{"formula": "Zr₃GeO₈", "sg": "No. 25", "xc": "SevenNet-0 (machine-learned potential)", "lowest optical phonon at the zone centre (negative if imaginary) [cm⁻¹]": 57.11}
{"formula": "SnPbCa₂O₆", "sg": "No. 123", "xc": "SevenNet-l3i5 (machine-learned potential)", "lowest optical phonon at the zone centre (negative if imaginary) [cm⁻¹]": -178.4}
{"formula": "tetragonal tungsten silicide", "sg": "No. 139", "case": "-1.5% biaxial strain in (001), no Poisson relaxation", "xc": "DFT (PBEsol)", "lowest optical phonon at the zone centre (negative if imaginary) [cm⁻¹]": 281.3}
{"formula": "antifluorite Li2S", "sg": "Fm-3m", "xc": "MACE-MPA-0 (machine-learned potential)", "lowest optical phonon at the zone centre (negative if imaginary) [cm⁻¹]": 303.3}
{"formula": "NbBiCa₂O₆", "sg": "No. 38", "xc": "DFT (PBE)", "lowest optical phonon at the zone centre (negative if imaginary) [cm⁻¹]": 64.02}
{"formula": "GaSb₃N₄", "sg": "No. 215", "xc": "DFT-LDA", "lowest optical phonon at the zone centre (negative if imaginary) [cm⁻¹]": -225.9}
{"formula": "t-zirconium(IV) oxide", "case": "+4.5% shear deformation between [001] and [100]", "xc": "PET-OMat-S (machine-learned potential)", "lowest optical phonon at the zone centre (negative if imaginary) [cm⁻¹]": 94.25}
{"formula": "Pb₂Cu₄Zr₃", "sg": "No. 189", "xc": "SevenNet-0 (machine-learned potential)", "lowest optical phonon at the zone centre (negative if imaginary) [cm⁻¹]": -48.80}
{"formula": "BaSrTi₂O₆ (BST 50/50)", "sg": "No. 160", "xc": "r2SCAN+D3(BJ)-ATM", "lowest optical phonon at the zone centre (negative if imaginary) [cm⁻¹]": 102.8, "mean electronic relative permittivity": 5.445, "long-wavelength refractive index (mean over directions)": 2.333, "birefringence (extraordinary less ordinary index)": -0.060, "observed": "Ba0.5Sr0.5TiO3 (alloy, Pm-3m): electronic permittivity = 5.37 (298 K, square of refractive index, film deposited at 0% OMR, refractive index squared), refractive index = 2.45 (film, at 470 nm, 298 K)"}
{"formula": "AgO₄I", "sg": "No. 121", "case": "(001) plane strained biaxially by -1%", "xc": "vdW-DF", "lowest optical phonon at the zone centre (negative if imaginary) [cm⁻¹]": 61.82}
{"formula": "NbTiSr₂O₆", "sg": "No. 123", "xc": "MACE-MPA-0 (machine-learned potential)", "lowest optical phonon at the zone centre (negative if imaginary) [cm⁻¹]": -71.10}
{"formula": "Mo₃Ti₂HfN₆", "sg": "No. 156", "xc": "PET-OMAD-S (machine-learned potential)", "lowest optical phonon at the zone centre (negative if imaginary) [cm⁻¹]": 83.07}